[rVV10] trigonal Mg2PbSrO2S2 (space group P3m1): volume = 21 Å3/atom